Simulation summary

Sc2AsSb in R-3m, #166, P2/m order with 50% unlike pairs by GGA-PBEsol -> volume 22.1 Å³/atom